At the r2SCAN+SOC level, Au₄PdIn (space group #12) shows a formation energy per atom of -0.18 eV per atom.
At the PBEsol level, FeCo4Pd (space group P3m1) shows a formation energy per atom of 0.10 eV per atom.